Computed values

Crystal & Symmetry & System & Method & Remark & Result & experimental value \\
\hline
cubic CaZrO3 & Pm-3m & at 1.5 GPa & RPBE & doubtful & hole effective mass m$_h$* harmonically averaged over directions 1.309 mₑ & - \\
cesium lithium lanthanum chloride (Cs$_2$LiLaCl$_6$) & P4/mmm, No. 123 & - & TPSS & doubtful & hole effective mass m$_h$* harmonically averaged over directions 4.275 mₑ & - \\
K$_2$PtC$_2$ & P-3m1, No. 164 & - & GLLB-SC & doubtful: the differences between the cells may be largely numerical noise or rounding & hole effective mass m$_h$* harmonically averaged over directions 0.599 mₑ & - \\
Zn2InAl3O8 & R-3m & - & WC & - & hole effective mass m$_h$* harmonically averaged over directions 1.792 mₑ & - \\
ordered W$_{0.5}$Mo$_{0.5}$O$_3$ & P2$_1$, No. 4 & - & PBE & - & hole effective mass m$_h$* harmonically averaged over directions 1.707 mₑ & - \\
cubic perovskite strontium tin oxide & - & uniaxial strain ε = -1% along [111] & LDA & - & hole effective mass m$_h$* harmonically averaged over directions 0.976 mₑ & - \\
zinc blende cadmium(II) telluride & F-43m, No. 216 & uniaxial strain ε = -1.2% along [110] & GLLB-SC & - & hole effective mass m$_h$* harmonically averaged over directions 0.212 mₑ & unstrained CdTe (zincblende, F-43m): hole mass 0.66 m_e \\
NaMgAlSe$_3$ & C2/c, No. 15 & - & r2SCAN & doubtful & hole effective mass m$_h$* harmonically averaged over directions 0.737 mₑ & - \\
In$_5$BN$_6$ & P31m, No. 157 & - & SCAN & - & hole effective mass m$_h$* harmonically averaged over directions 0.162 mₑ & - \\
Mn$_2$Ta$_2$O$_7$ & Fd-3m, No. 227 & - & PBE & not the ground state & hole effective mass m$_h$* harmonically averaged over directions 1.869 mₑ; highest spin magnetic moment among all atomic sites 4.550 μB & - \\
HfSnCl$_8$ & P2, No. 3 & uniaxial strain ε = -3% along [100] & PBE+D3(BJ) & doubtful & hole effective mass m$_h$* harmonically averaged over directions 2.009 mₑ & - \\
zinc germanium dinitride (ZnGeN$_2$) & R3m, No. 160 & - & mBJ & doubtful: the gap is so narrow that the bands may be inverted & hole effective mass m$_h$* harmonically averaged over directions 0.354 mₑ & - \\
brookite titanium(IV) oxide & Pbca, No. 61 & uniaxial strain ε = -3% along [001] & LDA & - & hole effective mass m$_h$* harmonically averaged over directions 1.503 mₑ & unstrained TiO2 (anatase, I41/amd): hole mass 0.8 m_e \\
cadmium difluoride (CdF$_2$) & - & two-dimensional crystal, biaxially strained in plane by +1% & LDA & - & hole effective mass m$_h$* harmonically averaged over directions 1.564 mₑ; energy difference ΔE with respect to the unstrained lattice 0.711 meV per atom; mean in-plane stress (σ$_{xx}$ + σ$_{yy}$)/2 (negative in compression) 0.640 N/m & - \\
ordered Si$_{2.5}$Ge$_{0.5}$N$_4$ & Pm, No. 6 & +3% isotropic strain within the (001) plane & PBEsol & - & hole effective mass m$_h$* harmonically averaged over directions 1.038 mₑ & - \\
ZrSiC$_2$ & P3m1, No. 156 & (0001)-plane biaxial strain: +1.6%, cell clamped out of plane & PBEsol & - & hole effective mass m$_h$* harmonically averaged over directions 1.151 mₑ; energy difference ΔE with respect to the unstrained lattice 7.738 meV per atom; mean in-plane stress (negative in compression) 5.703 GPa & - \\
SnSi$_6$C$_7$ & R3m, No. 160 & +2% isotropic strain within the (11-20) plane & LDA & - & hole effective mass m$_h$* harmonically averaged over directions 0.572 mₑ & - \\
ZrHfO4 & P-4m2 & - & LAK & doubtful & hole effective mass m$_h$* harmonically averaged over directions 1.241 mₑ & - \\
In$_2$AlP$_2$As & P3m1, No. 156 & - & PBEsol & - & hole effective mass m$_h$* harmonically averaged over directions 0.108 mₑ & - \\
Cd3MgZn2O6 & P31m & - & r²SCAN+D3(BJ)-ATM & - & hole effective mass m$_h$* harmonically averaged over directions 0.553 mₑ & - \\
Zn$_6$S$_3$SeTe$_2$ & P3m1, No. 156 & - & PBEsol & - & hole effective mass m$_h$* harmonically averaged over directions 0.283 mₑ & - \\
Na$_2$BiNbO$_6$ & R3, No. 146 & - & r2SCAN & - & hole effective mass m$_h$* harmonically averaged over directions 3.554 mₑ & - \\
Mg3ZnO4 & Pmmm & +3.38% shear strain between [001] and [100] & PBE+D3(BJ) & - & hole effective mass m$_h$* harmonically averaged over directions 1.455 mₑ & - \\
Sc$_2$GaAl$_3$N$_6$ & Cm, No. 8 & uniaxial strain ε = +1% along [001] & PBEsol & doubtful & hole effective mass m$_h$* harmonically averaged over directions 4.934 mₑ & - \\